At the r²SCAN+U level, Li4Mo5O10 (P-1, no. 2) shows a density ρ of 5.40 g cm⁻³ and an energy above the lowest-energy combination of other phases of 44 meV atom⁻¹.

According to DFT (PBE), F6GaIn2Na (Fm-3m, no. 225) has a density ρ of 4.60 g cm⁻³, an energy above the lowest-energy combination of other phases of -4 meV atom⁻¹ and an E_coh per atom of 3.82 eV per atom.

At the DFT (PBE) level, B6MoSc2 (R-3m, no. 166) shows a density ρ of 4.96 g cm⁻³, an energy above the lowest-energy combination of other phases of -134 meV atom⁻¹, an E_coh per atom of 6.63 eV per atom and an electronic DOS g(E_F) of 0.08 per eV per atom.

At the DFT (r2SCAN) level, AsCaIr (P2_13, no. 198) shows a density ρ of 7.86 g cm⁻³, an energy above the lowest-energy combination of other phases of 29 meV atom⁻¹, an E_coh per atom of 4.88 eV per atom and an electronic DOS g(E_F) of 0.20 per eV per atom.

At the DFT (PBE) level, Ti2FeCoSb2 (P-4m2) shows a density ρ of 7.25 g cm⁻³, an energy above the lowest-energy combination of other phases of 8 meV atom⁻¹, an E_coh per atom of 4.82 eV per atom and an electronic DOS g(E_F) of 0.83 per eV per atom.

At the DFT (r2SCAN) level, Mg2Si (dimagnesium silicide) (Pnma, no. 62) shows a density ρ of 2.17 g cm⁻³, an energy above the lowest-energy combination of other phases of 89 meV atom⁻¹, an E_coh per atom of 2.81 eV per atom and an electronic DOS g(E_F) of 0.12 per eV per atom. As measured, Mg2Si (CaF2 type, Fm-3m) has a density of 1.988 g/cm³.

At the DFT (r2SCAN) level, K2NiO2 (R-3m, no. 166) shows a density ρ of 2.33 g cm⁻³ and an E_coh per atom of 3.69 eV per atom.

At the r²SCAN+D4 level, BiI6La2Li (Cm, no. 8) shows a density ρ of 5.25 g cm⁻³ and an energy above the lowest-energy combination of other phases of 45 meV atom⁻¹.